Computed values

r²SCAN+rVV10 predicts that the band of the bend of OH bonded to three Al (the higher in wavenumber of 2 such; 7 modes per cell) on chlorinated α-Al2O3(0001), with 5.1 terminal Cl and 5.1 bridging OH per nm² (1.4 nm² cell) (remark: not checked against measurements) has an infrared band strength per cell for out-of-plane polarisation of 140 km/mol.
PBEsol gives the band of the bend of GeH bonded to three Ge (mixed with the wag of AsH2 bonded to Ge; 5 modes per cell) at the reacting site after the step AsH3(g) → AsH2* + H* (at two bonded surface atoms (bare Ge and bare Ge)) on Ge(110) with adsorbed H covering the rest of the surface (simulation cell of 1.4 nm²) (remark: not checked against measurements; the product may have lower forms) an infrared band strength per cell for out-of-plane polarisation of 6.5 km/mol.